Relaxed structures from a DFT study of an extra B atom in amorphous Ta36Si14N50

They can include metastable forms, forms that only their symmetry keeps from distorting, and reference structures, such as a clean host or a free molecule. Many lattices were held, and may come from another functional. Learned potentials proposed many of the starting structures, and made any amorphous part.

A cell of the glass with one added B atom (1 B, 56 N, 16 Si and 40 Ta atoms), relaxed in r2SCAN:
113
Lattice="11.0577 0.0484 -0.0249 0.0486 11.1863 -0.1734 -0.0242 -0.1724 11.2624" pbc="T T T"
N 10.142 1.516 0.083
N 4.207 6.07 0.092
N 7.989 6.107 0.123
Si 7.593 10.855 0.112
Ta 10.2 10.31 0.156
N 1.873 1.31 0.354
N 1.781 4.148 0.414
N 3.815 8.773 0.431
Ta 5.954 1.674 0.495
Ta 9.728 7.277 0.557
N 7.283 3.185 0.827
N 1.218 9.741 0.759
Si 2.529 2.778 1.14
Si 8.032 4.714 1.148
N 4.274 2.781 1.202
Ta 5.303 10.188 1.193
N 9.647 4.013 1.522
N 6.316 8.347 1.535
Ta 4.664 7.235 1.672
Ta 8.862 1.894 1.765
N 9.998 8.961 1.918
N 3.463 10.939 1.897
Ta 5.307 4.231 2.245
Ta 2.569 8.873 2.176
Ta 7.91 9.316 2.328
Ta 1.457 0.333 2.448
N 7.101 5.226 2.534
Si 6.766 0.58 2.737
N 9.821 6.446 2.672
Si 10.289 10.696 2.662
N 2.282 2.269 2.782
N 4.049 5.563 2.778
N 1.295 7.479 2.825
Ta 4.379 1.36 3.03
N 10.555 1.551 3.027
Si 10.266 4.81 2.989
Si 10.722 7.862 3.093
N 8.079 2.501 3.839
N 0.645 4.374 3.836
Ta 2.752 6.557 3.909
N 7.87 8.048 3.859
N 5.144 3.324 3.96
Ta 7.939 6.1 4.088
Ta 0.838 2.389 4.319
Si 3.984 8.731 4.272
N 1.752 0.456 4.54
Ta 9.057 0.816 4.574
N 10.441 8.656 4.58
Si 8.868 3.725 4.813
N 4.519 0.884 5.108
Ta 0.377 10.362 5.137
Ta 6.418 2.003 5.213
N 6.263 5.684 5.162
Si 4.975 4.454 5.251
N 7.221 0.013 5.415
Ta 8.403 9.329 5.427
N 10.168 2.808 5.597
N 3.697 5.498 5.56
N 1.376 6.506 5.586
Ta 5.432 10.408 5.86
Ta 0.534 4.52 6.033
Ta 5.191 7.232 6.09
N 6.565 8.607 6.056
N 9.707 10.951 6.106
N 1.748 2.723 6.221
Ta 2.664 0.921 6.336
Ta 10.927 7.739 6.301
N 5.34 3.429 6.588
Ta 7.271 4.488 6.741
Si 2.646 6.145 6.733
N 7.782 2.524 7.027
Si 9.506 5.669 6.958
N 1.332 10.813 6.972
N 9.213 8.464 7.212
N 3.94 10.634 7.161
Ta 7.999 0.561 7.447
Ta 2.651 9.171 7.442
N 3.591 7.338 7.531
N 1.746 5.085 7.669
Ta 9.767 3.053 7.788
N 6.32 10.658 7.807
N 0.826 8.178 7.975
Ta 10.487 10.227 7.992
N 3.564 1.841 8.146
Ta 7.375 8.861 8.105
Ta 2.006 3.193 8.292
Si 6.307 6.45 8.383
N 9.672 1.049 8.485
Ta 5.124 3.43 8.614
N 6.595 4.802 8.931
Ta 0.281 5.967 8.92
Ta 4.854 0.47 8.968
N 0.617 2.363 9.392
N 3.492 4.143 9.448
Ta 8.594 5.432 9.435
N 5.794 7.767 9.429
N 2.921 9.294 9.363
Si 9.529 8.227 9.497
N 6.093 1.976 9.581
B 8.504 10.114 9.647
N 8.965 3.441 9.749
N 0.564 10.602 9.795
Ta 3.9 7.517 10.032
Ta 1.006 8.483 9.999
N 1.99 6.562 10.121
Ta 8.344 1.592 10.152
Si 0.522 1.034 10.469
Si 2.771 5.079 10.733
N 10.462 5.606 10.697
Ta 10.851 3.74 10.801
N 4.649 -0.003 10.86
Ta 7.401 8.105 10.937
Ta 2.773 10.441 11.038

A cell of the glass with one added B atom (1 B, 56 N, 16 Si and 40 Ta atoms), relaxed in r2SCAN:
113
Lattice="11.0577 0.0484 -0.0249 0.0486 11.1863 -0.1734 -0.0242 -0.1724 11.2624" pbc="T T T"
Si 7.633 10.631 -0.041
N 10.158 1.602 0.099
N 4.188 5.979 0.134
N 7.942 6.061 0.091
Ta 10.289 10.41 0.224
N 1.875 1.367 0.351
Ta 6.002 1.596 0.397
N 1.766 4.143 0.396
Ta 9.655 7.46 0.438
N 3.693 8.737 0.595
N 7.328 3.158 0.815
N 1.218 9.813 0.853
N 4.318 2.748 1.139
Si 2.567 2.798 1.133
Si 8.062 4.695 1.155
Ta 5.301 10.13 1.155
N 9.691 4.044 1.502
N 6.267 8.263 1.644
Ta 4.616 7.146 1.705
Ta 8.924 1.913 1.815
N 9.97 9.002 1.927
N 3.465 10.989 1.88
Ta 5.342 4.203 2.169
Ta 2.521 8.921 2.26
Ta 7.868 9.236 2.308
Ta 1.427 0.386 2.483
N 7.131 5.214 2.532
Si 6.79 0.528 2.638
N 9.811 6.47 2.638
Si 10.263 10.701 2.7
N 2.35 2.319 2.787
N 4.018 5.456 2.762
N 1.268 7.494 2.814
Ta 4.42 1.353 2.981
Si 10.307 4.856 2.955
N 10.646 1.626 3.079
Si 10.694 7.871 3.096
N 8.129 2.483 3.826
N 0.705 4.479 3.816
N 5.189 3.289 3.887
Ta 2.717 6.497 3.855
N 7.928 8.074 3.897
Ta 7.99 6.115 4.094
Ta 0.938 2.499 4.322
Si 3.992 8.735 4.281
N 1.772 0.516 4.556
Ta 9.172 0.879 4.629
N 10.473 8.63 4.622
Si 8.909 3.725 4.775
N 4.545 0.867 5.035
Ta 6.452 2.002 5.142
N 6.239 5.651 5.093
Ta 0.468 10.329 5.12
Si 4.962 4.419 5.169
N 7.336 0.004 5.359
N 3.686 5.454 5.495
Ta 8.517 9.261 5.516
N 10.233 2.839 5.575
N 1.437 6.593 5.551
Ta 5.498 10.487 5.817
Ta 0.514 4.626 6.04
N 6.565 8.667 6
Ta 5.242 7.186 6.052
N 9.8 11.006 6.143
N 1.826 2.768 6.213
Ta 2.706 0.922 6.325
Ta 10.975 7.713 6.372
N 5.337 3.381 6.509
Ta 7.232 4.502 6.672
Si 9.366 5.73 6.666
Si 2.68 6.155 6.664
N 7.876 2.58 6.99
N 1.383 10.864 6.985
N 4.039 10.589 7.165
Ta 8.005 0.63 7.355
N 3.58 7.42 7.352
Ta 2.626 9.191 7.503
N 1.789 5.135 7.66
B 9.126 8.424 7.712
Ta 9.749 3.292 7.761
Ta 10.628 10.299 7.948
N 6.478 10.718 7.904
N 9.645 6.989 7.982
Ta 6.943 8.782 8.035
N 0.788 8.3 8.124
N 3.522 1.825 8.171
Ta 1.961 3.225 8.27
Si 6.184 6.337 8.322
Ta 5.1 3.425 8.545
N 9.362 0.717 8.775
N 6.587 4.722 8.917
Ta 0.358 6.04 8.913
Ta 4.808 0.491 8.961
N 0.506 2.389 9.323
Ta 8.536 5.552 9.288
N 3.483 4.13 9.417
N 5.654 7.69 9.364
N 2.954 9.279 9.43
N 6.101 1.96 9.496
N 8.97 3.542 9.77
Si 8.961 8.864 9.775
N 0.657 10.668 9.827
N 2.001 6.561 10.145
Ta 1.038 8.514 10.115
Ta 3.872 7.537 10.201
Ta 8.343 1.726 10.272
Si 0.526 1.112 10.47
N 10.372 5.719 10.595
Si 2.767 5.037 10.712
N 4.635 -0.027 10.843
Ta 10.826 3.827 10.768
Ta 6.975 7.674 10.968
Ta 2.724 10.503 11.064

A cell of the glass with one added B atom (1 B, 56 N, 16 Si and 40 Ta atoms), relaxed in r2SCAN:
113
Lattice="10.7636 0.2143 0.0063 0.2083 11.085 0.1058 0.0055 0.1071 11.3319" pbc="T T T"
N 2.97 5.905 0.09
N 0.241 1.336 0.241
N 4.609 3.746 0.15
N 0.568 8.492 0.177
Ta 1.352 4.786 0.31
Ta 2.271 1.78 0.513
Ta 4.569 7.186 0.478
N 5.515 1.053 0.562
N 2.601 10.687 0.739
Ta 9.232 8.182 0.838
N 9.228 10.352 0.865
Ta 0.551 10.403 0.971
Si 8.234 2.292 1.542
N 1.305 3.311 1.653
Si 9.975 5.806 1.729
Si 4.65 4.256 1.793
N 5.377 5.81 1.851
Ta 6.224 9.002 1.853
N 3.144 8.013 1.99
Ta 1.032 7.508 2.115
N 3.366 1.647 2.252
Ta 7.38 6.35 2.329
Si 2.958 9.768 2.265
N 4.684 10.216 2.284
Ta 10.583 2.203 2.429
Ta 5.436 0.875 2.557
N 8.057 8.418 2.643
Ta 8.906 10.914 2.816
N 5.461 3.116 2.866
N 3.385 4.708 2.942
Si 7.122 3.622 2.964
Ta 1.245 4.685 3.273
Ta 4.007 6.708 3.26
Si 2.176 1.152 3.427
Ta 0.88 10.235 3.84
N 10.083 3.7 3.888
N 5.754 7.705 3.922
Ta 9.649 7.813 3.879
N 10.127 0.923 4.011
N 7.104 0.446 4.073
N 1.852 2.71 4.303
Ta 3.823 3.124 4.294
N 8.409 6.201 4.251
Si 8.643 4.505 4.456
Ta 7.144 9.314 4.473
N 9.346 9.712 4.54
N 4.457 1.163 4.599
Ta 8.609 1.952 4.85
Ta 1.575 7.398 5.06
N 1.616 5.278 5.194
N 3.612 6.993 5.282
N 1.868 9.458 5.491
Si 5.049 7.902 5.564
N 5.319 9.664 5.632
Ta 0.389 3.701 5.741
N 10.457 7.503 5.838
Ta 6.085 0.525 5.889
N 4.281 4.1 5.867
Ta 3.415 10.898 5.88
N 7.031 2.314 6.35
Ta 8.789 6.236 6.384
N 10.008 2.212 6.492
Ta 9.397 9.448 6.527
N 7.111 5.006 6.626
N 1.971 0.998 6.654
Ta 2.841 5.421 6.788
N 8.174 10.977 7.137
Si 0.373 0.929 7.249
Ta 5.715 3.652 7.164
N 5.467 7.421 7.196
Ta 6.847 9.085 7.22
N 4.459 0.887 7.33
N 10.164 5.031 7.304
Si 1.608 9.236 7.3
Ta 8.519 3.478 7.433
N 1.972 3.595 7.359
N 3.269 9.529 7.57
N 10.942 10.549 7.551
Ta 0.478 6.711 7.793
Si 7.995 1.053 8.345
Ta 2.914 1.932 8.295
Ta 6.6 6.121 8.322
Si 8.629 7.707 8.51
N 2.761 6.395 8.622
Si 5.492 10.866 8.579
N 4.362 3.347 8.727
N 0.811 1.589 8.803
Ta 0.667 4.03 8.837
N 1.048 8.454 8.799
Ta 4.439 8.494 8.765
N 6.938 3.882 8.996
N 6.479 0.854 9.257
N 9.641 3.357 9.51
N 9.121 0.569 9.659
Ta 10.416 9.788 9.72
Ta 3.97 5.145 9.783
N 0.333 5.874 9.928
Si 10.327 1.79 10.002
N 5.377 6.634 9.959
N 8.891 8.642 10.065
N 3.582 1.281 10.185
Si 8.145 3.855 10.247
Ta 5.455 2.512 10.348
N 2.011 3.535 10.289
Ta 1.944 7.525 10.37
Ta 6.863 8.056 10.467
N 3.451 8.788 10.575
B 10.162 6.196 11.059
Ta 4.445 10.592 11.107
N 7.563 2.575 11.227
Ta 7.437 0.368 11.26
Si 8.151 5.902 11.274
N 6.44 9.924 11.29

A cell of the glass with one added B atom (1 B, 56 N, 16 Si and 40 Ta atoms), relaxed in r2SCAN:
113
Lattice="10.7636 0.2143 0.0063 0.2083 11.085 0.1058 0.0055 0.1071 11.3319" pbc="T T T"
Ta 1.387 4.758 0.123
N 2.988 5.896 0.059
N 0.32 1.328 0.197
N 0.648 8.497 0.194
N 4.671 3.645 0.265
Si 8.135 5.736 0.416
Ta 2.35 1.825 0.479
Ta 4.497 7.29 0.509
N 5.516 0.62 0.56
N 9.446 10.476 0.645
N 2.765 10.669 0.809
Ta 9.28 8.345 0.878
Ta 0.704 10.389 0.969
Ta 6.27 9.522 1.236
Si 8.201 2.158 1.525
N 1.468 3.375 1.586
Si 10.144 5.97 1.612
Si 4.807 4.263 1.863
N 5.275 5.922 1.858
N 3.218 8.018 1.984
N 3.513 1.611 2.205
Ta 10.689 2.318 2.269
Ta 1.08 7.621 2.251
Si 3.174 9.787 2.343
B 7.893 8.779 2.458
Ta 5.433 0.895 2.59
Ta 7 6.801 2.567
Ta 8.831 10.78 2.714
N 4.907 10.088 2.82
N 3.468 4.628 2.994
N 5.684 3.23 3.053
Ta 1.301 4.692 3.222
Ta 3.804 6.609 3.327
Si 2.31 1.151 3.369
Si 7.44 3.106 3.443
Si 9.021 4.809 3.388
N 10.022 1.145 3.726
Ta 0.86 10.364 3.822
N 10.36 3.856 3.95
Ta 9.383 8.136 3.96
N 6.942 0.254 4.065
N 8.376 6.247 4.131
N 5.591 7.355 4.126
Ta 6.529 9.297 4.068
N 2.043 2.728 4.197
Ta 4.054 3.125 4.365
N 4.352 1.13 4.628
N 9.676 10.095 4.655
Ta 1.38 7.392 5.019
Ta 8.593 1.188 5.157
N 1.5 5.209 5.202
N 3.397 6.998 5.337
N 1.803 9.471 5.446
N 7.795 8.433 5.509
Si 4.852 7.821 5.628
Ta 0.826 3.27 5.676
N 10.307 7.466 5.748
N 5.111 9.576 5.681
N 4.296 4.191 5.932
Ta 3.302 10.885 5.879
Ta 5.913 0.534 5.96
N 6.985 2.281 6.348
Ta 8.588 6.391 6.259
N 10.003 2.21 6.437
N 1.838 1.258 6.476
N 7.153 4.983 6.601
Ta 9.454 9.285 6.625
Ta 2.789 5.525 6.793
N 8.124 11.016 6.943
N 10.001 5.007 7.147
Ta 5.691 3.636 7.207
N 5.421 7.358 7.166
Si 1.464 9.185 7.233
Si 0.349 0.935 7.259
Ta 6.776 9.052 7.255
N 4.311 0.894 7.353
Ta 8.504 3.516 7.396
N 2.02 3.71 7.404
N 3.137 9.552 7.525
N 10.923 10.582 7.552
Ta 0.292 6.797 7.811
Si 7.98 1.116 8.207
Ta 2.862 2.015 8.33
Ta 6.597 6.097 8.32
Si 8.609 7.752 8.516
N 2.988 6.459 8.624
Ta 4.143 8.289 8.562
Si 5.491 10.913 8.598
Ta 0.53 4.131 8.719
N 0.804 1.588 8.778
N 4.467 3.3 8.813
N 1.092 8.483 8.813
N 7.178 4.138 8.951
N 6.481 1.093 9.125
N 9.14 0.57 9.502
N 9.631 3.376 9.592
Ta 10.362 9.771 9.613
Ta 4.07 5.108 9.809
N 0.517 5.856 9.76
Si 10.342 1.806 9.974
N 5.49 6.521 10.088
N 8.989 8.473 10.131
N 3.496 1.288 10.169
N 2.045 3.514 10.172
Ta 5.311 2.27 10.446
Si 8.139 3.895 10.365
Ta 1.822 7.428 10.355
Ta 6.966 7.961 10.434
N 3.496 8.635 10.45
N 6.515 9.961 10.513
Ta 4.348 10.406 10.805
Ta 7.552 0.35 11.033
N 7.51 2.53 11.249

A cell of the glass after its guest was taken out (56 N, 16 Si and 40 Ta atoms), relaxed in r2SCAN:
112
Lattice="10.7636 0.2143 0.0063 0.2083 11.085 0.1058 0.0055 0.1071 11.3319" pbc="T T T"
Ta 1.347 4.785 0.123
N 0.313 1.337 0.208
N 0.609 8.52 0.196
N 4.676 3.648 0.255
Si 8.153 5.743 0.349
Ta 2.343 1.845 0.493
Ta 4.487 7.269 0.508
N 5.523 0.608 0.578
N 9.422 10.487 0.71
N 2.761 10.672 0.823
Ta 9.203 8.426 0.963
Ta 0.705 10.413 0.981
Ta 6.255 9.507 1.243
Si 8.203 2.165 1.533
N 1.436 3.401 1.585
Si 10.059 6.067 1.673
Si 4.816 4.271 1.855
N 5.287 5.936 1.855
N 3.227 8.021 2
N 3.516 1.632 2.216
Ta 1.107 7.625 2.214
Ta 10.688 2.315 2.29
Si 3.16 9.791 2.354
Ta 7.043 6.87 2.489
Ta 5.449 0.868 2.607
N 4.883 10.093 2.823
Ta 8.859 10.828 2.758
N 5.68 3.229 3.046
N 3.468 4.63 2.982
Ta 1.286 4.713 3.209
Ta 3.827 6.606 3.334
Si 2.3 1.159 3.36
Si 8.977 4.816 3.411
Si 7.427 3.11 3.451
N 10.043 1.152 3.769
Ta 0.875 10.366 3.838
N 10.346 3.881 3.935
Ta 9.329 8.138 3.87
Ta 6.539 9.249 3.952
N 6.977 0.217 4.081
N 8.338 6.257 4.135
N 5.602 7.329 4.124
N 2.022 2.732 4.195
Ta 4.042 3.118 4.35
N 4.381 1.137 4.638
N 9.672 10.077 4.629
Ta 1.363 7.399 5.009
Ta 8.578 1.205 5.157
N 1.498 5.22 5.187
N 3.395 7.014 5.333
N 1.802 9.473 5.447
N 7.807 8.437 5.467
Si 4.87 7.819 5.614
N 5.172 9.571 5.64
Ta 0.812 3.288 5.681
N 10.292 7.456 5.692
N 4.298 4.181 5.923
Ta 3.309 10.877 5.883
Ta 5.921 0.492 5.959
Ta 8.583 6.409 6.221
N 6.974 2.276 6.363
N 1.85 1.245 6.483
N 10.011 2.209 6.453
N 7.166 4.977 6.602
Ta 9.498 9.279 6.576
Ta 2.772 5.526 6.775
N 8.133 11.006 6.943
N 10.007 4.998 7.129
Ta 5.69 3.64 7.197
N 5.435 7.362 7.162
Ta 6.809 9.03 7.201
Si 1.465 9.162 7.239
Si 0.357 0.925 7.265
N 4.324 0.86 7.36
Ta 8.515 3.513 7.399
N 2.023 3.706 7.4
N 3.154 9.512 7.505
N 10.925 10.571 7.561
Ta 0.292 6.805 7.805
Si 7.986 1.097 8.221
Ta 2.874 2 8.326
Ta 6.615 6.092 8.322
Si 8.623 7.766 8.526
N 2.994 6.456 8.607
Ta 4.161 8.272 8.575
Si 5.509 10.872 8.614
Ta 0.536 4.131 8.723
N 0.823 1.564 8.788
N 4.479 3.297 8.811
N 1.084 8.473 8.828
N 7.208 4.145 8.943
N 6.484 1.072 9.138
N 9.146 0.557 9.524
N 9.646 3.362 9.59
N 0.498 5.865 9.749
Ta 10.374 9.763 9.662
Ta 4.067 5.104 9.801
Si 10.352 1.792 9.978
N 5.481 6.522 10.078
N 3.495 1.29 10.178
N 2.026 3.527 10.189
N 8.975 8.496 10.172
Si 8.153 3.878 10.366
Ta 1.805 7.445 10.386
Ta 5.306 2.246 10.458
Ta 6.967 7.948 10.464
N 3.472 8.632 10.454
N 6.514 9.953 10.529
Ta 4.344 10.392 10.824
Ta 7.543 0.337 11.063
N 7.511 2.529 11.255
N 2.982 5.989 11.365

A cell of the glass after its guest was taken out (56 N, 16 Si and 40 Ta atoms), relaxed in r2SCAN:
112
Lattice="10.7636 0.2143 0.0063 0.2083 11.085 0.1058 0.0055 0.1071 11.3319" pbc="T T T"
N 2.95 5.881 0.098
N 0.6 8.464 0.086
N 0.287 1.31 0.171
N 4.579 3.688 0.174
Ta 1.283 4.824 0.176
Si 8.316 5.693 0.303
Ta 4.478 7.148 0.436
N 5.53 0.99 0.512
Ta 2.298 1.827 0.451
N 2.642 10.691 0.679
N 9.29 10.372 0.778
Ta 9.311 8.311 0.895
Ta 0.619 10.381 0.907
Si 8.186 2.219 1.493
N 1.282 3.321 1.571
Si 4.604 4.205 1.805
Ta 6.489 9.017 1.841
N 5.251 5.792 1.851
Si 10.036 6.029 1.893
N 3.168 7.981 1.861
N 3.407 1.666 2.198
Ta 1.085 7.69 2.184
Si 3.036 9.772 2.21
N 4.767 10.156 2.169
Ta 10.596 2.11 2.285
Ta 5.47 0.842 2.521
Ta 7.077 6.43 2.486
Ta 8.9 10.899 2.745
N 5.507 3.142 2.876
Si 7.203 3.632 2.949
N 3.335 4.687 2.948
Ta 1.203 4.634 3.237
Ta 3.895 6.695 3.244
Si 2.223 1.185 3.392
N 10.152 3.43 3.781
Ta 0.983 10.256 3.789
N 10.125 0.877 3.937
N 5.679 7.707 3.874
Ta 9.429 7.89 3.947
Si 9.108 4.79 3.968
N 7.144 0.536 4.064
N 8.137 6.199 4.216
N 1.923 2.727 4.297
Ta 3.87 3.125 4.305
Ta 7.038 9.43 4.458
N 9.221 9.786 4.494
N 4.462 1.147 4.558
Ta 8.673 2.041 4.742
Ta 1.485 7.387 4.966
N 1.577 5.303 5.186
N 3.538 6.99 5.261
Si 4.962 7.897 5.521
N 1.832 9.444 5.497
N 5.256 9.647 5.633
Ta 0.304 3.741 5.66
N 7.898 8.059 5.749
N 10.446 7.573 5.838
Ta 3.418 10.902 5.822
Ta 6.112 0.594 5.888
N 4.321 4.162 5.862
Ta 8.698 6.179 6.199
N 7.096 2.368 6.303
N 10.003 2.208 6.453
Ta 9.269 9.509 6.504
N 1.978 0.993 6.63
N 7.176 4.969 6.699
Ta 2.825 5.476 6.775
Ta 5.682 3.659 7.147
N 5.451 7.416 7.131
Si 0.368 0.936 7.205
N 8.114 10.988 7.191
N 4.464 0.95 7.278
N 1.997 3.631 7.333
N 10.076 4.963 7.27
Ta 6.76 9.129 7.277
Si 1.584 9.326 7.262
Ta 8.523 3.43 7.481
N 10.913 10.567 7.503
N 3.25 9.581 7.553
Ta 0.38 6.658 7.786
Ta 2.882 1.966 8.26
Ta 6.557 6.162 8.28
Si 7.991 1.053 8.383
Si 8.598 7.687 8.527
N 2.961 6.511 8.574
Si 5.427 10.929 8.568
N 4.434 3.335 8.724
N 1.029 8.424 8.651
Ta 4.361 8.498 8.686
N 0.812 1.573 8.76
Ta 0.641 4.053 8.765
N 7.035 3.978 9.03
N 6.458 0.853 9.249
N 9.659 3.346 9.539
N 9.128 0.538 9.643
Ta 10.412 9.752 9.664
Ta 3.966 5.126 9.772
N 0.52 5.851 9.762
Si 10.336 1.768 9.964
N 5.486 6.502 10.043
N 3.589 1.321 10.145
N 8.898 8.625 10.087
N 2.034 3.55 10.248
Si 8.197 3.867 10.332
Ta 1.895 7.42 10.26
Ta 5.503 2.536 10.351
N 3.604 8.725 10.537
Ta 7.025 7.829 10.626
N 6.375 9.769 11.147
Ta 4.46 10.666 11.094
Ta 7.386 0.255 11.216
N 7.535 2.529 11.192

A cell of the glass with one added B atom (1 B, 56 N, 16 Si and 40 Ta atoms), relaxed in r2SCAN:
113
Lattice="10.7636 0.2143 0.0063 0.2083 11.085 0.1058 0.0055 0.1071 11.3319" pbc="T T T"
N 4.61 3.73 0.134
N 2.885 5.881 0.108
N 0.522 8.463 0.129
N 0.199 1.326 0.223
Ta 1.203 4.836 0.259
Si 8.159 5.772 0.293
Ta 4.326 7.228 0.364
N 5.487 0.995 0.53
Ta 2.233 1.82 0.479
N 2.534 10.69 0.67
N 9.2 10.373 0.818
Ta 9.221 8.243 0.933
Ta 0.519 10.372 0.93
B 6.442 6.606 0.998
Si 8.137 2.27 1.611
N 1.31 3.301 1.626
N 5.407 5.797 1.732
Si 4.696 4.204 1.772
Si 9.93 5.92 1.935
N 3.04 8.026 1.854
Ta 6.248 8.826 1.861
Ta 1.028 7.574 2.146
N 3.364 1.604 2.191
Si 2.928 9.778 2.202
N 4.667 10.134 2.163
Ta 10.594 2.144 2.334
Ta 5.419 0.787 2.547
N 8.157 8.725 2.688
N 5.479 3.039 2.834
Ta 8.879 10.841 2.804
N 3.449 4.731 2.917
Ta 7.306 6.148 2.921
Ta 4.005 6.753 3.136
Si 7.131 3.62 3.217
Ta 1.228 4.637 3.251
Si 2.221 1.171 3.429
N 10.166 3.466 3.828
Ta 0.899 10.258 3.845
N 10.04 0.903 3.911
N 5.834 7.645 3.853
Ta 9.67 7.854 3.933
N 7.133 0.442 4.088
Si 9.165 4.86 4.155
N 1.942 2.727 4.314
Ta 3.888 3.152 4.289
Ta 7.185 9.342 4.464
N 4.439 1.143 4.556
N 8.275 6.489 4.611
N 9.405 9.744 4.611
Ta 8.651 2.061 4.849
Ta 1.616 7.363 5.011
N 1.665 5.287 5.174
N 3.636 7.074 5.159
Si 5.089 7.902 5.498
N 1.847 9.442 5.511
N 5.325 9.666 5.592
Ta 0.387 3.73 5.712
Ta 3.438 10.9 5.835
Ta 6.138 0.516 5.896
N 4.349 4.112 5.873
N 10.513 7.613 5.945
N 7.09 2.341 6.307
N 10.016 2.237 6.474
Ta 8.823 6.223 6.499
N 1.975 0.979 6.644
Ta 9.363 9.444 6.582
N 7.193 4.975 6.715
Ta 2.881 5.411 6.787
N 5.446 7.388 7.126
Si 0.375 0.971 7.246
Ta 5.766 3.646 7.189
Ta 6.83 9.066 7.22
N 8.121 10.988 7.158
N 4.487 0.902 7.289
N 10.183 4.958 7.333
Si 1.616 9.363 7.291
N 2.002 3.6 7.359
Ta 8.535 3.47 7.521
N 3.286 9.569 7.547
N 10.926 10.602 7.554
Ta 0.498 6.652 7.85
Ta 2.935 1.936 8.259
Ta 6.553 6.161 8.3
Si 7.982 1.043 8.371
N 2.828 6.44 8.567
Si 8.642 7.702 8.551
Si 5.46 10.871 8.573
N 4.382 3.338 8.71
N 1.048 8.468 8.684
Ta 4.408 8.485 8.713
N 0.791 1.626 8.8
Ta 0.654 3.988 8.839
N 6.947 3.883 9.097
N 6.462 0.822 9.268
N 9.621 3.369 9.599
Ta 10.37 9.765 9.634
N 9.104 0.538 9.652
Ta 3.915 5.124 9.759
N 0.468 5.816 9.817
N 5.31 6.65 9.885
Si 10.292 1.775 9.996
N 8.896 8.586 10.137
N 3.552 1.317 10.161
Ta 5.467 2.529 10.331
N 2.009 3.563 10.335
Ta 1.794 7.424 10.302
Si 8.136 3.867 10.374
Ta 6.943 7.938 10.514
N 3.47 8.773 10.476
Ta 4.381 10.661 11.114
N 6.286 9.776 11.186
Ta 7.32 0.263 11.257
N 7.538 2.528 11.289

A cell of the glass with one added B atom (1 B, 56 N, 16 Si and 40 Ta atoms), relaxed in r2SCAN:
113
Lattice="10.9999 0.1486 -0.1137 0.1466 11.0751 -0.1838 -0.1111 -0.1854 11.3589" pbc="T T T"
Si 10.163 2.592 0.007
N 8.315 6.107 -0.045
N 4.98 2.178 0.161
N 9.532 9.751 0.22
N 7.531 0.692 0.282
N 0.861 2.653 0.299
Si 2.059 3.906 0.316
N 4.545 5.167 0.263
N 1.533 5.524 0.542
Ta 0.486 8.887 0.598
Ta 5.787 9.127 0.67
Ta 8.641 7.921 0.808
N 2.756 0.511 1.026
Si 6.225 1.357 1.101
Ta 8.209 4.296 1.089
Ta 3.434 6.915 1.089
Ta 9.509 0.389 1.512
N 9.346 2.521 1.518
N 4.046 8.745 1.543
Ta 4.997 3.942 1.678
N 2.932 3.418 1.764
N 5.585 11.103 1.816
N 6.606 5.347 1.883
N 1.665 7.83 1.857
N 9.689 5.002 2.03
N 6.714 2.722 2.091
Ta 0.22 6.221 2.143
N 7.263 8.909 2.051
Ta 1.6 1.957 2.33
N 9.869 7.819 2.402
Ta 3.685 10.443 2.447
N 8.084 0.458 2.948
Si 0.537 10.469 2.896
Ta 6.944 7.03 3.003
Ta 10.261 3.442 3.212
Si 4.452 5.994 3.299
N 1.858 0.269 3.462
Ta 6.665 10.273 3.509
Si 7.334 1.989 3.596
Ta 2.816 4.04 3.884
Ta 2.188 7.206 3.868
N 1.088 2.788 4.109
N 2.973 9.111 4.082
N 5.997 8.437 4.218
N 4.708 10.82 4.248
N 3.936 2.456 4.415
Ta 9.321 0.1 4.524
N 8.864 2.429 4.465
Ta 10.009 8.023 4.465
N 0.122 9.737 4.456
Si 0.23 5.566 4.559
N 8.16 6.741 4.616
N 8.409 9.601 4.734
Ta 2.852 0.505 5.326
Ta 5.596 1.346 5.312
Si 6.112 4.111 5.453
Ta 4.47 8.869 5.505
Ta 4.133 5.963 5.721
Ta 1.538 9.101 5.815
Ta 7.369 8.176 5.902
N 2.754 7.479 6.037
Ta 0.861 3.536 6.062
N 2.621 4.636 6.062
Ta 9.189 5.642 6.226
Si 8.83 2.423 6.298
N 6.08 10.257 6.299
N 9.746 0.865 6.44
Ta 3.936 3.102 6.472
N 2.099 1.912 6.579
N 7.375 4.48 6.614
N 5.504 7.318 6.597
N 9.926 3.707 6.719
N 3.234 10.277 6.698
Ta 1.195 6.248 6.868
Ta 7.848 11.016 6.951
Ta 9.87 8.351 7.382
N 8.055 7.039 7.484
N 0.592 9.568 7.532
Si 10.553 0.123 7.809
Ta 6.573 2.676 7.775
Ta 6.31 5.865 7.801
N 10.462 6.337 7.81
Ta 4.83 0.298 7.858
N 1.133 3.848 8.166
N 9.327 10.318 8.216
N 4.454 2.373 8.366
Ta 2.236 2.094 8.611
N 6.764 0.611 8.722
Ta 10.156 4.29 8.818
Ta 2.238 9.889 8.763
N 0.655 0.865 8.858
N 3.568 8.382 9.025
B 1.82 4.565 9.207
N 4.775 5.779 9.226
N 1.917 6.089 9.171
Si 5.033 9.316 9.215
Ta 8.895 6.526 9.361
Si 7.578 4.023 9.618
N 2.939 0.585 9.766
Si 3.444 6.837 9.78
Ta 4.891 3.794 9.876
Si 7.013 8.285 9.862
N 2.669 3.64 10.071
Ta 8.439 10.637 10.105
Si 0.555 5.846 10.448
N 1.293 9.335 10.373
N 9.167 3.59 10.524
N 4.956 10.249 10.696
N 9.971 0.772 10.823
N 10.478 7.22 10.912
Ta 1.03 0.303 11.024
Ta 6.182 6.064 11.104
Si 3.893 0.569 11.2
